First-principles data

melt-quenched amorphous InGaZnO4 (quench rate 3 K/ps), O atom (bonded to 1 In, 1 Ga and 2 Zn at 1.95 to 2.22 Å), quenched structure 3, no defects
functional: LAK on r2SCAN geometries
remark: such values missed their lab check; a learned potential made the glass
¹⁷O quadrupole coupling constant (C_Q): 3.35 MHz